RPBE on r2SCAN geometries predicts that Mo incorporated on the Ti sublattice in TiAlN2 [#141] (alloy with ordered site occupancies) (remark: not checked against measurements) has a dissolution energy of Mo with elemental bulk Mo and Ti as reference states of 2.64 eV.